Computed values

ordered K₂.₅Li₀.₅Sb [R3̄m]; r²SCAN+D3(BJ)-ATM+SOC; electron effective mass 0.18 electron masses
Sn₅Ge₇ [P2], Si_Ge center (site 4 of 4), 1 out of 14; DFT-r2SCAN; substitution energy 0.17 eV